Calculated properties

Mn3Si in Fm-3m, Sn substituting for Mn (next to 8 Mn), 1 in 24 by DFT-LDA (remark: doubtful) => ΔE_sub 2.44 eV
corundum-type V2O3 (10-11) in R-3c, 6.0 Å slab by r2SCAN+D3(BJ) => surface energy γ 2.07 J/m^2
Y2NiAl4Si2 in I4/mmm, (101) surface, 8.0 Å film by hybrid DFT (HSE06) => vacuum work function 3.98 eV
V5Ga3 in I-4m2, (100) surface, 3.6 Å film by DFT (PBEsol) => electronic DOS in a window of about ±0.2 eV centered on the Fermi energy 1.010 states/eV per atom
Mg4La2IrRh (010) in Amm2, 4.1 Å slab by HSE12s (remark: doubtful: it includes the strain energy of another functional's geometry) => surface energy γ 0.75 J/m^2
La5InAl4 in P4/mmm by DFT (r2SCAN) => a 3.830 Å, lattice parameter c 19.33 Å
CrAg3S4 in Fmm2 by DFT (PBEsol) => V/N 20.8 Å³ per atom
Ag2PdF4, (010)-oriented slab, thickness: approx. 9 Å, indexing: ordered cell, substitution: Cl for outermost F by DFT-LDA => VBM depth below vacuum 6.07 eV
SnI2 in C2/m, Se substitutional on I (site 2 of 3), 1 out of 18 by rVV10 => a 14.18 Å, b 4.483 Å, lattice parameter c 10.85 Å, mean dopant–neighbour distance over the 2 closest atoms 2.773 Å, lattice volume change on a per-atom basis -2.967 %
Y3NiZn2Al3 (10-10) in P-62m, 18.0 Å slab by DFT (r2SCAN) => surface energy γ 1.38 J/m^2
TiAl3-type VPd3 (100), 3.8 Å slab by MEAM (force field) (remark: not the ground state) => surface energy γ 2.16 J/m^2
Cd5ZnSe6 in P3m1, neutral missing Se atom (site 5 of 6), 36 atoms/cell by hybrid DFT (HSE06) => theoretical widest gap in the density of states around E_F 1.740 eV, theoretical energy gap between occupied and unoccupied states 1.740 eV
Ta4Ru in C2/m by rVV10 => electronic DOS in a window of about ±0.4 eV centered on the Fermi energy 0.668 states/eV per atom
Ti2WMn3 in P4/mmm by DFT (r2SCAN) => a 2.972 Å, lattice parameter c 8.956 Å
HfSi2C3 in P3m1, In substitutional on Si (site 3 of 4), 1 out of 16 by PET-OMat-S (machine-learned potential) => ΔE_sub 3.02 eV
InAl5PAs5 in P1, neutral As vacancy (site 1 of 5), 36-atom cell by DFT (r2SCAN) => mean outward displacement of first-shell atoms from the defect site -0.204 Å, largest atomic shift in the host crystal 0.739 Å